Calculated properties

tetragonal Ca<sub>5</sub>Mg<sub>4</sub>Al (No. 123)
functional: DFT (PBEsol)
density of states within about 0.4 eV of the Fermi level: 0.756 states/eV per atom

monoclinic Sr<sub>2</sub>ZnIn<sub>2</sub> (No. 12), magnesium substituting for zinc, 1 in 6
functional: r2SCAN+D3(BJ)
density of states within about 0.4 eV of the Fermi level: 0.629 states/eV per atom

monoclinic CaCu<sub>2</sub>Sb<sub>2</sub>O<sub>4</sub>Se<sub>2</sub> (No. 12)
functional: HSE06+D3(BJ)
density of states within about 0.4 eV of the Fermi level: 0.250 states/eV per atom

tetragonal MgScPd<sub>6</sub> (No. 123), neutral palladium antisite on the magnesium site, 32-atom cell
functional: HSE12s
density of states within about 0.4 eV of the Fermi level: 0.532 states/eV per atom

tetragonal HfCu<sub>2</sub> (No. 139)
functional: r2SCAN meta-GGA
density of states within about 0.4 eV of the Fermi level: 0.405 states/eV per atom

orthorhombic RhPtAl<sub>2</sub> (No. 65)
functional: AM05
density of states within about 0.4 eV of the Fermi level: 0.329 states/eV per atom

hexagonal TiMoN<sub>2</sub> (No. 194)
functional: DFT-LDA
density of states within about 0.4 eV of the Fermi level: 0.419 states/eV per atom

orthorhombic Nb<sub>2</sub>MoVS<sub>8</sub> (No. 25), neutral molybdenum antisite on the niobium site (site 1 of 2), 24-atom cell
functional: OFR2
density of states within about 0.4 eV of the Fermi level: 0.329 states/eV per atom
spin polarisation near the Fermi level: -22.50 %
net spin moment of the cell: 3.723 μB
largest spin moment on one atom: 1.143 μB

orthorhombic ordered Sc<sub>3</sub>Te<sub>0.5</sub>Se<sub>0.5</sub> (No. 38)
functional: AM05
density of states within about 0.4 eV of the Fermi level: 1.125 states/eV per atom
energy of mixing from Sc3Se and Sc3Te in the Cmcm structure: 6.850 meV/atom

monoclinic La<sub>2</sub>PdZn (No. 11), neutral zinc vacancy defect, 32-atom cell
functional: DFT (PBEsol)
density of states within about 0.4 eV of the Fermi level: 1.028 states/eV per atom

rhombohedral Ca<sub>3</sub>La<sub>5</sub>Se<sub>8</sub> (No. 166), neutral calcium antisite on the selenium site (next to 3 Ca and 3 La), 32-atom cell
functional: vdW-DF-cx
density of states within about 0.4 eV of the Fermi level: 0.514 states/eV per atom

monoclinic Ni<sub>7</sub>RhPd<sub>2</sub> (No. 5)
functional: HSEsol
density of states within about 0.4 eV of the Fermi level: 0.359 states/eV per atom
spin polarisation near the Fermi level: -35.64 %
largest spin moment on one atom: 1.124 μB

tetragonal ScRh<sub>2</sub>Pt (No. 123), hafnium substituting for scandium, 1 in 8
functional: DFT (PBEsol)
density of states within about 0.4 eV of the Fermi level: 0.856 states/eV per atom

cubic MgNbIrNi (No. 216), silver substituting for iridium, 1 in 8
functional: MS-B86bl
density of states within about 0.4 eV of the Fermi level: 0.789 states/eV per atom

BaSr2Au3O6 (C2/m)
functional: DFT (PBEsol)
density of states within about 0.4 eV of the Fermi level: 1.084 states/eV per atom
highest zone-centre vibration of the computed cell: 675.0 cm⁻¹
energy of mixing from BaAuO2 and SrAuO2 in the R-3m structure: 1.800 meV/atom

monoclinic Pt<sub>3</sub>PdTe<sub>8</sub> (No. 12)
functional: HSE06 hybrid DFT
remark: doubtful: the cells may differ in a second way, such as a distortion that only some of them made, so their differences needn't come from the stated change
density of states within about 0.4 eV of the Fermi level: 0.270 states/eV per atom

tetragonal BaAg<sub>2</sub>BiAs (No. 129), rubidium substituting for barium, 1 in 8
functional: HSE06 hybrid DFT
density of states within about 0.4 eV of the Fermi level: 0.228 states/eV per atom

monoclinic Mn<sub>5</sub>Fe<sub>2</sub> (No. 15)
functional: TM
density of states within about 0.4 eV of the Fermi level: 1.226 states/eV per atom

ZrTa2 (Fd-3m)
functional: HSE06 hybrid DFT
density of states within about 0.4 eV of the Fermi level: 1.736 states/eV per atom

monoclinic Ir<sub>10</sub>CoAu (No. 12)
functional: r2SCAN meta-GGA
density of states within about 0.4 eV of the Fermi level: 1.169 states/eV per atom
energy of mixing from Ir5Au and Ir5Co in the Cmmm structure: 24.42 meV/atom

tetragonal trinickel boride (Ni<sub>3</sub>B) (No. 82)
functional: SOGGA
density of states within about 0.4 eV of the Fermi level: 0.879 states/eV per atom

tetragonal Y<sub>4</sub>HfN<sub>5</sub> (No. 87)
functional: r2SCAN meta-GGA
density of states within about 0.4 eV of the Fermi level: 0.136 states/eV per atom

tetragonal Co<sub>2</sub>Pt (No. 139), neutral carbon interstitial, 27-atom cell
functional: HSE06 hybrid DFT
remark: doubtful: the cells may be in different spin or electronic states, so their differences needn't come from the stated change
density of states within about 0.4 eV of the Fermi level: 0.345 states/eV per atom
spin polarisation near the Fermi level: -38.15 %
net spin moment of the cell: 38.82 μB
largest spin moment on one atom: 2.290 μB

hexagonal Nb<sub>4</sub>VN<sub>5</sub> (No. 187)
functional: vdW-DF2
density of states within about 0.4 eV of the Fermi level: 0.179 states/eV per atom

orthorhombic CaMgAg<sub>6</sub> (No. 25)
functional: vdW-DF2
density of states within about 0.4 eV of the Fermi level: 0.345 states/eV per atom

TaNb6Ru7 (P-1), W substituting for Nb (8-fold site), 1 in 12
functional: HSE06 hybrid DFT
remark: doubtful: the cell isn't fully relaxed
density of states within about 0.4 eV of the Fermi level: 0.286 states/eV per atom

Ca2Mg25Sc18Ru9 (Cmmm), middle pair
functional: HSE06 hybrid DFT
density of states within about 0.4 eV of the Fermi level: 0.346 states/eV per atom

tetragonal Fe<sub>7</sub>Ni (No. 139), neutral nickel antisite on the iron site (site 2 of 3), 32-atom cell
functional: DFT (PBEsol)
density of states within about 0.4 eV of the Fermi level: 1.091 states/eV per atom
spin polarisation near the Fermi level: -15.88 %
net spin moment of the cell: 68.35 μB
largest spin moment on one atom: 2.571 μB

TaCo2Al (Fm-3m), Hg substituting for Al, 1 in 8
functional: r2SCAN meta-GGA
density of states within about 0.4 eV of the Fermi level: 0.264 states/eV per atom
spin polarisation near the Fermi level: 81.97 %
net spin moment of the cell: 15 μB
largest spin moment on one atom: 1.138 μB

rhombohedral Y<sub>2</sub>Ru<sub>3</sub>Cu (No. 166), neutral ruthenium vacancy defect, 24-atom cell
functional: DFT (PBEsol)
density of states within about 0.4 eV of the Fermi level: 0.887 states/eV per atom

PtPd3Al3Ge (R3)
functional: mBEEF
density of states within about 0.4 eV of the Fermi level: 0.257 states/eV per atom

rhombohedral PtTe (No. 166), phosphorus substituting for tellurium, 1 in 26
functional: HSE06+D3(BJ)
density of states within about 0.4 eV of the Fermi level: 0.361 states/eV per atom